[PBE+D3(BJ)] GaB5N4P2 (space group Amm2): ΔE_f = -0.29 eV per atom
[PBE] In-Al compound In3Al (space group I4/mmm, #139): ΔE_f = 0.12 eV per atom
[r2SCAN+rVV10] tin platinum sulfide SnPtS4 (space group C2/m, #12) (remark: doubtful: it includes the strain energy of another functional's geometry): ΔE_f = -0.55 eV per atom
[PBE] manganese copper arsenide MnCuAs (space group Pmm2, #25): ΔE_f = -0.08 eV per atom